Computed values

Task: estimate the r²SCAN result for tetragonal ScPS4 in No. 82 (remark: doubtful: it relaxed to a cell whose proportions differ from the given one's by over 8%).
Answer: reciprocal of the direction-averaged inverse hole effective mass 1.645 m_e, C11 29.55 GPa, C12 14.56 GPa, C13 11.95 GPa and C33 15.85 GPa

Q: What does GGA-PBEsol give for trigonal ZrSi3C2Ge2 in No. 156?
A: The density ρ is 4.226 g/cm3, the ⟨dNN⟩ is 2.140 Å, the lattice parameter along the a axis is 3.636 Å, the lattice constant c is 11.84 Å and the average of the 4 shortest interatomic distances from the Zr site is 2.182 Å.

Task: estimate the r2SCAN+D4 result for BiTe in R-3m (remark: doubtful).
Answer: avg. Fermi velocity vF 11.30 10⁵ m/s

Q: What does GGA-PBEsol give for GeC5 in P3m1 (+1.2% biaxial strain in the (0001) plane) (remark: without LO-TO splitting)?
A: The highest-frequency Γ mode without LO–TO splitting is 1232 cm^-1.